First-principles data

* Hf2Fe3Sn (P6_3/mmc), (10-10) facet, 4.4 Å film: HSE06 net spin moment 0.9 μ_B/atom
* Co2AlSi, (110)-oriented film, about 8 Å thick (on the ordered crystal's own axes), with Zn for the outermost Al: PBEsol net spin moment 0.2 μ_B/atom
* EuCu2Ga2 (P4/nmm): HISS net spin moment 1.5 μ_B/atom
* RhPtNi2 (I-4m2), (100) surface, 7.3 Å film: TASK net spin moment 0.9 μ_B/atom